Formula  Space group  Method  Remark  Result
tetragonal ordered Cs0.5K0.5Cl  P4/mmm  r²SCAN  doubtful: it includes the strain energy of another functional's geometry  energy of mixing from KCl and CsCl in the Fm-3m structure 47.42 meV/atom
rhombohedral TiTaC2  R-3m  GGA-PBEsol  -  volume 10.5 Å³/atom